Computed values

orthorhombic MgVO₃ [Cmcm, no. 63], start: r²SCAN by spin-polarised G₀W₀@r2SCAN (with r2SCAN+U's spin-orbit coupling added) => spin–orbit-corrected G₀W₀(r²SCAN) bandgap 3.59 eV, energy separation between spin-up and spin-down conduction band minima from single-shot GW on r2SCAN with SOC 0.00 eV, position of the lowest empty d state relative to the CBM from r²SCAN-based G₀W₀ with spin-orbit coupling 0.00 eV